Simulation summary

HSE06 ΔSCF on r²SCAN geometries gives an O atom (neighbours In at 2.01 Å (which has 5 O), In at 2.06 Å (5 O), In at 2.08 Å (6 O); 2.86 Å from the defect) at an O vacancy holding one H (charge +1; as H on metal; the missing O was bonded to 3 In; nearest metals In at 2.0 Å, In at 2.1 Å, In at 2.2 Å, In at 3.2 Å and Ga at 3.6 Å) in a-In–Ga–Zn–O with cation ratio In:Ga:Zn = 3:1:1 (remark: not checked against measurements; a learned potential made the glass; without the cell's charged background, about 0.2 eV higher per unit of positive charge) a core-level O 1s binding-energy shift (relative to its element's mean in the defect-free film) of -0.36 eV. HSE06 ΔSCF on r²SCAN+rVV10 geometries gives an O atom (bonded to H and C; donating an H bond to O) of intact adsorbed acetylacetone (enol) on clean (110) surface of InP (coverage 0.68 × 10¹⁴ cm⁻²) (remark: not checked against measurements; less sure, as electrons probably drifted into a level that the hole pulls down) a core-level O 1s binding-energy shift (relative to O bonded to H and C in gaseous Hacac) of -0.13 eV. LAK ΔSCF on r²SCAN geometries gives an O atom (neighbours Ga at 1.82 Å (which has 4 O), Zn at 1.88 Å (3 O), In at 2.54 Å (4 O); 3.37 Å from the defect) at an O vacancy (charge 0; the missing O was bonded to 2 In and 1 Ga; nearest metals In at 1.5 Å, Ga at 1.9 Å, Zn at 3.0 Å, In at 3.1 Å and Ga at 3.4 Å) in low-density non-crystalline InGaZnO4 (mass density 4.75 g/cm³) (remark: not checked against measurements; a learned potential made the glass; includes a lasting rearrangement of the glass) a core-level O 1s binding-energy shift (relative to its element's mean in the defect-free film) of -0.48 eV. LAK ΔSCF on r²SCAN geometries gives an O atom (neighbours In at 2.07 Å (which has 5 O), In at 2.17 Å (6 O), In at 2.24 Å (6 O); 2.66 Å from the defect) at an O vacancy (charge +2; the missing O was bonded to 4 In; nearest metals In at 2.1 Å, In at 2.2 Å, In at 2.3 Å, In at 2.7 Å and In at 3.5 Å) in amorphous In2O3 (remark: not checked against measurements; a learned potential made the glass; the structure isn't a minimum in HSE06; includes a lasting rearrangement of the glass; without the cell's charged background, about 0.2 eV higher per unit of positive charge) a core-level O 1s binding-energy shift (relative to its element's mean in the defect-free film) of 0.15 eV. r²SCAN ΔSCF predicts that an interstitial H atom neighboring an As dopant on a Ge site in rutile germanium dioxide in P42/mnm (charge 0, atom: O with 1 H at 0.98 Å, 2 Ge at 1.92 Å, 1 As at 2.31 Å and 1 O at 2.44 Å, 1.0 Å from the defect) (remark: such values missed their lab check) has a core-level O 1s binding-energy shift (relative to the perfect crystal) of 1.06 eV, an initial-state part of the O 1s shift (relative to the perfect crystal) of 0.82 eV and a final-state (screening) part of the O 1s shift (relative to the perfect crystal) of 0.24 eV. LAK ΔSCF on r²SCAN geometries gives an O atom (bonded to 2 Ta at 2.16 to 2.23 Å and 2 Hf at 2.22 to 2.31 Å; 1.8 Å from the defect's centre; 1.9 Å into the amorphous HfO2 from the electrode's outer plane) at an O vacancy (2.0 Å into the amorphous HfO2 from the electrode's outer plane) in a stack of a-HfO2 between two TaN(001) contacts (4.8 extra O/nm²) (remark: atoms' shifts narrowly missed their lab check; one small model of the interface; the stack has a lower, rebuilt form; includes a wider rearrangement of the stack; atoms move off their sites; a lower structure may be missing; the shift's zero is unsure by a few tenths of an eV) a core-level O 1s binding-energy shift (relative to the mean line 3 to 5.5 Å from the metal in the amorphous HfO2 without the defect) of -0.38 eV. HSE06 ΔSCF on r²SCAN geometries predicts that a S dopant on an O site neighboring an Al dopant on a Si site in α-quartz silica in P3221 (charge -1, atom: O with 1 Si at 1.58 Å and 1 Al at 1.73 Å, 1.7 Å from the defect) (remark: such values missed their lab check) has a core-level O 1s binding-energy shift (relative to the perfect crystal) of -2.30 eV. PBEsol ΔSCF on HSE06 geometries gives an O atom (bonded to 1 Si at 1.68 Å and 2 Al at 1.81 to 1.88 Å; 5.0 Å into the amorphous Al2SiO5 from the interface at the N face (000-1) of GaN) in a stack of Al2SiO5-on-GaN heterostructure with (0001) substrate orientation (remark: atoms' shifts narrowly missed their lab check; one small model of the interface) a core-level O 1s binding-energy shift (relative to the mean line inside the amorphous Al2SiO5) of 0.59 eV, an initial-state part of the O 1s shift (relative to the mean line inside the amorphous Al2SiO5) of 0.61 eV and a final-state (screening) part of the O 1s shift (relative to the mean line inside the amorphous Al2SiO5) of -0.02 eV. PBEsol ΔSCF on r²SCAN+rVV10 geometries predicts that an O atom (bonded to C; accepting an H bond from O) of intact adsorbed acetylacetone (enol) on Ir(111), with a quarter layer of O in fcc hollows (2×2) (coverage 0.98 per nm²) (remark: not checked against measurements; a bond of the surface opens) has a core-level O 1s binding-energy shift (relative to O bonded to C in gaseous Hacac, after adding the adsorbate-free surface's work function) of -0.93 eV. PBEsol ΔSCF on HSE06 geometries predicts that an O atom (bonded to 5 La at 2.35 to 2.96 Å; 4.4 Å into the amorphous La2O3 from the interface) in a stack of amorphous La2O3 on amorphous SiO2 (remark: atoms' shifts narrowly missed their lab check; one small model of the interface) has a core-level O 1s binding-energy shift (relative to the mean line inside the amorphous La2O3) of 0.15 eV, an initial-state part of the O 1s shift (relative to the mean line inside the amorphous La2O3) of 0.18 eV and a final-state (screening) part of the O 1s shift (relative to the mean line inside the amorphous La2O3) of -0.03 eV. r²SCAN ΔSCF predicts that interstitial O neighboring a Ti dopant on a Hf site in m-hafnium oxide (charge +2, atom: O with 2 O at 1.46 to 1.49 Å, 1 Ti at 2.20 Å and 1 Hf at 2.70 Å, part of the defect) (remark: such values missed their lab check; less sure, as charge may have moved towards the hole) has a core-level O 1s binding-energy shift (relative to the mean over O's sites in the perfect crystal) of 5.44 eV and a final-state (screening) part of the O 1s shift (relative to the mean over O's sites in the perfect crystal) of -0.56 eV. PBEsol ΔSCF on r²SCAN geometries gives a Si vacancy neighboring an O vacancy in zirconium silicate (ZrSiO4) in I41/amd (charge -2, atom: O with 2 Zr at 1.92 to 2.02 Å, 1.7 Å from the defect) (remark: such values missed their lab check) a core-level O 1s binding-energy shift (relative to the perfect crystal) of -2.68 eV. r²SCAN ΔSCF gives an O atom (bonded to 1 Ti at 1.77 Å and 1 Zr at 2.01 Å with an angle of 137°; 2.0 Å into the amorphous ZrO2 from the electrode's outer plane) in a stack of a-ZrO2 between two TiN(001) contacts (5.2 extra O/nm²) (remark: atoms' shifts narrowly missed their lab check; one small model of the interface; the shift's zero is unsure by a few tenths of an eV) a core-level O 1s binding-energy shift (relative to the mean line 3 to 5.5 Å from the metal in the amorphous ZrO2) of -0.31 eV. LAK ΔSCF on r²SCAN geometries gives an O atom (neighbours Ga at 1.88 Å (which has 4 O), Zn at 1.93 Å (4 O), Ga at 1.96 Å (5 O)) in a-GaZnO (Ga:Zn = 1:1) (defect-free, melt-quenched sample 1) (remark: not checked against measurements; a learned potential made the glass) a core-level O 1s binding-energy shift (relative to its element's mean in the defect-free film) of -0.14 eV. RPBE ΔSCF on r²SCAN+rVV10 geometries predicts that an O atom (in C6H15O3Si; bonded to C and Si) of reacted Si(OEt)4 (split into C6H15O3Si (on Al and Ru) and C2H5O (on Al and Ru)) on clean (110) surface of RuAl (coverage 1.00 × 10¹⁴ cm⁻²) (remark: not checked against measurements; other products may be lower; the hole is probably overscreened in this small cell) has a core-level O 1s binding-energy shift (relative to O bonded to C and Si in gaseous Si(OEt)4, after adding the adsorbate-free surface's work function) of -0.80 eV. r²SCAN ΔSCF predicts that an O atom (bonded to 4 Hf at 2.07 to 2.36 Å; 5.0 Å into the monoclinic HfO2(001) from the electrode's outer plane) in a stack of (001)-oriented monoclinic HfO2 between (001)-oriented TaC electrodes (remark: atoms' shifts narrowly missed their lab check; one small model of the interface; the shift's zero is unsure by a few tenths of an eV) has a core-level O 1s binding-energy shift (relative to the mean line 3 to 5.5 Å from the metal in the monoclinic HfO2(001)) of 0.36 eV. r²SCAN ΔSCF on r²SCAN+rVV10 geometries gives an O atom (in CH3O2; bonded to H and C) of reacted HCOOH (turned into CH3O2 (with H from the slab, on Si)) on Si0.5Ge0.5(100)-(2×1) with the dangling bond of every dimer atom saturated by one H (coverage 0.82 × 10¹⁴ cm⁻²) (remark: not checked against measurements; one random arrangement of the alloy; other products may be lower) a core-level O 1s binding-energy shift (relative to O bonded to H and C in gaseous HCOOH) of -3.30 eV, an initial-state part of the O 1s shift (relative to O bonded to H and C in gaseous HCOOH) of -1.20 eV and a final-state (screening) part of the O 1s shift (relative to O bonded to H and C in gaseous HCOOH) of -2.10 eV. r²SCAN ΔSCF on HSE06 geometries predicts that an O atom (bonded to 2 Si at 1.60 to 1.62 Å with an angle of 138°; 4.1 Å into the amorphous SiO2 from the interface) in a stack of SiO2/Si(110) (model 2) (remark: atoms' shifts narrowly missed their lab check; one small model of the interface) has a core-level O 1s binding-energy shift (relative to the mean line inside the amorphous SiO2) of -0.12 eV. PBEsol ΔSCF on HSE06 geometries gives an O atom (bonded to 3 Si at 1.77 to 1.96 Å; 2.0 Å from the defect's centre; 1.0 Å into the amorphous SiO2 from the Si/SiO2 interface at the channel's upper face) at a Si dangling bond (backed by three Si, a centre of the Pb family) (charge +1; 0.5 Å into the Si from the Si/SiO2 interface at the channel's upper face) in a stack of HfO2-on-SiO2 dielectric stack on the (110) surface of silicon (remark: atoms' shifts narrowly missed their lab check; one small model of the interface) a core-level O 1s binding-energy shift (relative to the same atom without the defect) of 1.34 eV, an initial-state part of the O 1s shift (relative to the same atom without the defect) of 2.26 eV and a final-state (screening) part of the O 1s shift (relative to the same atom without the defect) of -0.92 eV. r²SCAN ΔSCF on HSE06 geometries predicts that an O atom (bonded to 1 Si at 1.67 Å and 2 Ga at 1.88 to 1.99 Å; 0.4 Å into the amorphous SiO2 from the interface) in a stack of amorphous SiO2 on β-Ga2O3(010) (remark: atoms' shifts narrowly missed their lab check; one small model of the interface; includes this model's interface dipole) has a core-level O 1s binding-energy shift (relative to the mean line inside the β-Ga2O3) of 0.93 eV. HSE06 ΔSCF on r²SCAN geometries gives an interstitial H atom in beta-gallium oxide (charge +1, atom: O with 1 H at 1.07 Å, 3 Ga at 1.93 to 2.12 Å and 1 O at 2.46 Å, 1.1 Å from the defect) (remark: such values missed their lab check; r2SCAN's shift here is over 25% off that measured for like bonds) a core-level O 1s binding-energy shift (relative to the same site in the perfect crystal) of 2.03 eV and a core-level O 1s binding-energy shift (relative to the mean over O's sites in the perfect crystal) of 2.16 eV. LAK ΔSCF on r²SCAN geometries predicts that a hydroxyl's O at interstitial H (charge +1) in a-InZnO (In:Zn = 1:3) (remark: a learned potential made the glass; without the cell's charged background, about 0.2 eV higher per unit of positive charge; some sites include a lasting rearrangement of the glass) has a core-level O 1s binding-energy shift (relative to its element's mean in the defect-free film, mean over 15 sites) of 1.56 eV, a core-level O 1s binding-energy shift (relative to its element's mean in the defect-free film, lowest of 15 sites) of 0.91 eV, a core-level O 1s binding-energy shift (relative to its element's mean in the defect-free film, highest of 15 sites) of 2.25 eV, a core-level O 1s binding-energy shift (relative to its element's mean in the defect-free film, mean over the 3 sites where it's bonded to 1 In and 2 Zn) of 1.75 eV and a core-level O 1s binding-energy shift (relative to its element's mean in the defect-free film, mean over the 9 sites where it's bonded to 3 Zn) of 1.65 eV. HSE06 ΔSCF gives an O atom (bonded to 2 Si at 1.58 to 1.71 Å with an angle of 131°; 2.6 Å from the defect's centre; 0.9 Å into the amorphous SiO2 from the interface at the Si face (0001) of 4H-SiC) at an O vacancy (charge +2; 0.9 Å into the amorphous SiO2 from the interface at the Si face (0001) of 4H-SiC) in a stack of nitrided SiO2 on the polar faces of 4H-SiC (remark: atoms' shifts narrowly missed their lab check; one small model of the interface) a core-level O 1s binding-energy shift (relative to the mean line inside the amorphous SiO2 without the defect) of 1.54 eV. LAK ΔSCF on r²SCAN geometries predicts that an O atom (neighbours Ga at 1.91 Å (which has 4 O), Zn at 2.04 Å (4 O), In at 2.14 Å (5 O), In at 2.21 Å (6 O); 3.8 Å from the defect) at an O vacancy (charge +2; the missing O was bonded to 2 In, 1 Ga and 1 Zn; nearest metals Ga at 2.3 Å, In at 2.3 Å, In at 2.5 Å, Zn at 2.7 Å and In at 3.6 Å) in a-In–Ga–Zn–O with cation ratio In:Ga:Zn = 4:1:1 (remark: not checked against measurements; a learned potential made the glass; includes a lasting rearrangement of the glass; without the cell's charged background, about 0.2 eV higher per unit of positive charge) has a core-level O 1s binding-energy shift (relative to its element's mean in the defect-free film) of 0.72 eV.